## TaSe5 (space group Cmcm), (100)-plane biaxial strain: -0.5%
HSE06+D3(BJ) results
near-Fermi-level density of states (DOS, window half-width ≈ 0.4 eV): 0.256 states/eV per atom
energy relative to the unstrained structure: 0.304 meV atom⁻¹
average of the two in-plane principal stresses (tension taken as positive): -0.436 GPa